At the HSE06+D3(BJ) level, Sc4O4IBr3 (Cm) shows a calculated bandgap of 3.18 eV.